DFT results

Formula	Symmetry	Case	Functional	Remark	Computed band gap [eV]	experiment
tetragonal Rh2IrSb	I4/mmm, No. 139	-	HISS	-	0.00	-
orthorhombic ordered Hf0.5Zr0.5O2	Cmmm, No. 65	pressurized to 9 GPa	revM06	-	7.55	-
trigonal ZrTiPtS6	P3m1, No. 156	-	r2SCAN+D3(BJ)	-	0.41	-
orthorhombic LaSc4P4As	Imm2, No. 44	-	HSE06 hybrid DFT	-	0.00	-
trigonal CdBeSSe	P3m1, No. 156	-	HSE06 hybrid DFT	-	1.83	-
tetragonal CdAu5Al	P4/mmm, No. 123	-	HSE06 hybrid DFT	-	0.00	-
tetragonal Ti4P5	I4/m, No. 87	-	HSE06 hybrid DFT	-	0.00	-
Mg3La3Cu2AuZn3	Imm2	-	AM05	-	0.00	-
C15 LaNi2	Fd-3m	-	BLYP	-	0.00	LaNi2 (phase not stated): band gap 0 eV (a metal, no gap)
cubic PtAlSi	F-43m, No. 216	-	r2SCAN meta-GGA	-	0.00	-
Hf2Ta3N4	P-3m1	-	HSE06 hybrid DFT	-	0.00	-
rhombohedral KN3	R-3m, No. 166	-	evGW@r2SCAN	doubtful: differences from other cells or methods may come from unequal k-meshes, smearings or other settings	7.76	-
monoclinic ordered Sr0.5Ca0.5I2	P2/m, No. 10	-1% (100) biaxial strain	HSE06+D3	-	4.70	-
orthorhombic Hf2Zn2Sn	Cmmm, No. 65	-	DFT (PBEsol)	-	0.00	-
HgIn2PbBr4	C2/m	-	HISS+SOC	-	1.56	-
tetragonal AlAsS4	I-4, No. 82	-	HSE06 hybrid DFT	-	2.83	-
rhombohedral Cs2K2ZnP2	R-3m, No. 166	-	DSH	-	2.17	-
tetragonal Cu8Ga	I4/mmm, No. 139	-	SG4	-	0.00	-
rhombohedral Ca3Al2Se6	R3, No. 146	-	HSE12s	-	2.49	-
CaAl2Te4	Cccm	-	HSE06 hybrid DFT	-	2.12	-
In3AlSbAs3	R3m	-	DFT (PBEsol)	-	0.00	-
monoclinic Nb10SnPb	C2/m, No. 12	under uniaxial strain of -2.25% in the [100] direction, other dimensions fixed	PBEsol+DMFT	-	0.00	-
rhombohedral Li3MoO3F3	R3, No. 146	pressurized to 1.5 GPa	DD-r2SCANH	-	7.56	-
rhombohedral PbZn4Se3Te2	R3m, No. 160	-	r2SCAN+rVV10	-	0.00	-